First-principles data

| Crystal | Space group | Case | Functional | Relative contribution of atomic layer 18 from the top (silicon) to the ballistic conductance [%] |
|---|---|---|---|---|
| titanium silicide TiSi2 | Fddd, orthorhombic | freestanding (010) thin film (t = 1.24 nm), axes labelled so that a is shortest and c longest, 18-layer slab, both surfaces Si-terminated, cut plane 0.72 Å above the next Ti layer, 4.9 F atoms/nm² in an ordered overlayer on the upper surface, T = 300 K, transport along [100], atomic-sphere projection | r²SCAN | 3.0 |